DFT results

Crystal	System	Theory	Remark	Interatomic potential at 1.3 Å [eV]	Interatomic potential at 1.4 Å [eV]	Interatomic potential at 1.5 Å [eV]	Interatomic potential at 1.6 Å [eV]	Interatomic potential at 1.8 Å [eV]	Interatomic potential at 2 Å [eV]
isolated neutral As–Rh atom pair	state: lowest found, energy reference: free atoms	scalar-relativistic PBE0	not checked against measurements	37.35	21.63	11.79	5.659	-0.277	-1.981